First-principles data

According to rev-vdW-DF2, Fe(C$_5$H$_5$)$_2$(cr) (molecular solid, P21/c, 2 f.u. per primitive cell) has a mean r(Fe–C) of 2.039 Å, a shortest C···H contact between neighbouring molecules of 2.74 Å, a shortest intermolecular H···H distance of 2.30 Å and a shortest intermolecular C···C distance of 3.50 Å.
At the rev-vdW-DF2 level, Fe$_2$(CO)$_6$(S$_2$)(cr) (molecular solid, P$\bar{1}$, 2 f.u. per primitive cell) shows a mean r(Fe–C) of 1.768 Å, a mean r(Fe–S) of 2.237 Å, a mean bridged Fe-Fe distance of 2.549 Å, a shortest S···O contact between neighbouring molecules of 2.91 Å, a shortest intermolecular S···S distance of 3.62 Å and a shortest O···C contact between neighbouring molecules of 3.13 Å.